{"compound": "Sr2TiNbO6", "space_group": "P4/mmm", "method": "SevenNet-0 (machine-learned potential)", "shear modulus (Hill average) [GPa]": 79.08, "Young's modulus (Hill average) [GPa]": 204.6, "elastic constant C11 [GPa]": 302.4, "elastic constant C12 [GPa]": 97.52, "elastic constant C13 [GPa]": 99.55, "elastic constant C33 [GPa]": 287.8}
{"compound": "hcp Au", "space_group": "P63/mmc, hexagonal", "method": "EAM (force field)", "shear modulus (Hill average) [GPa]": 28.47, "Young's modulus (Hill average) [GPa]": 80.80, "elastic constant C11 [GPa]": 211.9, "elastic constant C12 [GPa]": 155.8, "elastic constant C13 [GPa]": 132.6, "elastic constant C33 [GPa]": 228.7, "observed": "Au (Fm-3m): Young's modulus 80 GPa; Au (fcc, Fm-3m): shear modulus 27 GPa"}